First-principles data

With PET-MAD-S 1.6 (machine-learned potential), we obtain for Cu2GeTe3 (No. 44) (+2% biaxial strain parallel to (010)) (remark: without LO-TO splitting) a highest zone-center phonon frequency of 212 cm-1.
With SCAN, we obtain for GaY2Al3N6 (No. 187) (remark: doubtful: it includes the strain energy of another functional's geometry) a formation energy of -1.13 eV/atom.
With HISS, we obtain for InAlCr8 (No. 2) (remark: not the ground state; doubtful) a volume of 12.2 Å³/atom.
With r2SCAN, we obtain for WZrGe2Si2 (No. 99) a resistivity times mean free path, ρλ (along c) of 29.00 10⁻¹⁶ Ω m².
Calculations on H4CrO2Br2 (No. 12) with PBEsol (remark: without LO-TO splitting) yield a highest zone-center phonon frequency of 3322 cm-1.
Calculations on AlPSeS2 (No. 12) with HSE06+D3(BJ) (remark: doubtful) yield a hole mass (harmonic mean over directions) of 0.560 m_e.
Calculations on Nb6AgNaO16 (No. 5) with r2SCAN yield a mean distance from Ag to its 6 nearest neighbours of 2.429 Å and a mean distance from Na to its 6 nearest neighbours of 2.394 Å.
Calculations on Sc4C3 (No. 220) with PET-OMat-S (machine-learned potential) yield a volume of 13.5 Å³/atom.